Simulation summary

At the SevenNet-0 (machine-learned potential) level, BaCo$_6$As$_4$ (I4/mmm) shows a shear modulus (Hill average) of 32.66 GPa, a Young's modulus (Hill average) of 88.72 GPa, an elastic constant C11 of 160.9 GPa, an elastic constant C12 of 73.49 GPa, an elastic constant C13 of 87.94 GPa and an elastic constant C33 of 123.5 GPa.